First-principles data

Compound & Case & Functional & Remark & Result \\
\hline
SiH4 on Si-precovered Mo(321) (5.4 Si/nm²) & simulation cell of 1.11 nm² in the surface plane & optB88-vdW//rev-vdW-DF2 & the same calculation in rev-vdW-DF2 missed its lab check on clean surfaces; an adsorbed state may be short-lived; it may split as it lands & binding energy to the surface (negative if bound) -1.45 eV \\
AlCl3 on AlCl-precovered Ir(111) (4.8 AlCl/nm²) & simulation cell of 1.03 nm² in the surface plane & RPBE//rev-vdW-DF2 & the same calculation in rev-vdW-DF2 missed its lab check on clean surfaces; an adsorbed state may be short-lived & binding energy to the surface (negative if bound) -0.54 eV; adsorption energy penalty vs. the clean surface (positive = weaker binding) 0.29 eV \\